Compound	Space group	Method	Bulk modulus [GPa]
Pt9ZnGa2	P4/mmm	r2SCAN	239